DFT-PBEsol gives alpha-ZrSi (Pnma) an elastic Debye temperature θ_D of 532.0 K. DFT (LDA) gives BiInGa2O6 (P-3m1, trigonal) an elastic Debye temperature θ_D of 423.2 K.